Computed values

Crystal & Symmetry & System & Method & Remark & Result \\
\hline
tetragonal Fe1 Ge3 Pr1 & #107 & (101) facet, top layer Ge, then Ge and Fe & DFT (r2SCAN) & - & electron work function 4.84 eV \\
orthorhombic Al1 Cr1 S4 Zn1 & #74 & (110) facet, top layer half a layer of Zn, then 2 S & DFT (r2SCAN) & - & surface energy γ 0.74 J m-2 \\
monoclinic Ca3 Ir1 O6 & #14 & (10-1) facet, top layer O, then O, from the bulk band edges & hybrid DFT (HSE06) & - & electron affinity χ 4.94 eV \\
tetragonal La1 Pd1 Sb2 & #129 & (101) facet, top layer Sb, then PdSb & r2SCAN+rVV10 & - & electron work function 4.48 eV \\
tetragonal Bi2 O2 S1 & #139 & vacant O site (VO) & hybrid DFT (HSE06) & further charges may be stable; By its imaginary polar vibration the perfect crystal would distort at 0 K, and these numbers are for the undistorted form & (0/+2) transition level above the valence band 1.51 eV; (0/+2) transition level below the conduction band 0.05 eV \\
Mg2AuAlSe4 & I-42m & (001) surface, ending in half a plane of Mg over 2 Se, from the bulk band edges & r2SCAN+rVV10 & - & ionisation energy 6.64 eV \\
Hf1.5Zr0.5CuSb3 & #115 & disordered solid solution & DFT (r2SCAN) & - & volume per atom 21.8 Å3/atom \\
tetragonal B24 C1 Mg2 & #118 & (001) facet, top layer 2 B, then 10 B, from the bulk band edges & hybrid DFT (HSE06) & - & ionisation energy 6.39 eV \\
ThCr2Si2-type PuCo2Si2 & - & (101) facet, top layer half a layer of Pu, then Co & DFT (r2SCAN) & - & Pu magnetic moment (topmost sites, within atomic spheres) 4.84 μ_B \\
tetragonal B2 Ba1 Ir2 & #139 & (001) facet, top layer half a layer of Ba, then B & DFT (r2SCAN) & - & azimuthally averaged tensile surface stress 0.5 N/m \\
2H-WSe2 & P63/mmc & interstitial Co, in the growth that favours it most & r2SCAN+rVV10 with HSE06 band edges & - & E_form at the VBM (q = +2) 1.53 eV; E_form at the VBM (q = +1) 1.38 eV; E_form at the VBM (q = 0) 2.15 eV; E_form at the VBM (q = -1) 3.09 eV \\
CdZnTe2 & I-42d & Te on Zn's site & DD-RSH-CAM & further charges may be stable & (+1/+2) double donor level above the valence band 0.34 eV; (+1/+2) double donor level below the conduction band 1.96 eV; (0/+1) donor level above the valence band 0.64 eV; (0/+1) donor level below the conduction band 1.66 eV; (−2/0) transition level above the valence band 1.65 eV; (−2/0) transition level below the conduction band 0.66 eV \\